compound & symmetry & functional & r2SCAN electronic dielectric constant & lab value \\
\hline
monoclinic NaGeB$_3$ & Cm & DFT (r2SCAN) & 7.82 & - \\
hexagonal SrO$_2$ & P6$_3$/mmc & DFT (r2SCAN) & 2.75 & - \\
cubic Cu$_4$TiSe$_4$ & P$\bar{4}$3m & DFT (r2SCAN) & 9.61 & - \\
orthorhombic Ta$_3$O$_7$F & Cmmm & DFT (r2SCAN) & 5.10 & - \\
PbSiO3 & P212121 & DFT (r2SCAN) & 3.48 & - \\
trigonal CaIn$_2$S$_4$ & P$\bar{3}$m1 & DFT (r2SCAN) & 5.17 & - \\
cubic InBr & Pm$\bar{3}$m & DFT (r2SCAN) & 7.64 & InBr (Cmcm): electronic permittivity = 6.5 \\
trigonal Y$_2$Mg$_6$S$_9$ & P$\bar{3}$1m & DFT (r2SCAN) & 5.24 & - \\
NaLiMg2F6 & R3 & DFT (r2SCAN) & 1.91 & - \\
NaAlSiO4 & Pca21 & DFT (r2SCAN) & 2.32 & - \\
monoclinic TlSrPbTaO$_6$ & P2$_1$ & DFT (r2SCAN) & 5.37 & - \\
CsNaAg2Te2 & P-6m2 & DFT (r2SCAN) & 7.11 & - \\
triclinic RbBa$_2$Nb$_3$O$_{10}$ & P1 & DFT (r2SCAN) & 4.68 & - \\
hexagonal NaBeP & P$\bar{6}$m2 & DFT (r2SCAN) & 6.27 & - \\
hexagonal KNa$_2$Zn$_3$Sb$_3$ & P$\bar{6}$m2 & DFT (r2SCAN) & 10.32 & - \\
Ba3P14 & C2 & DFT (r2SCAN) & 6.81 & - \\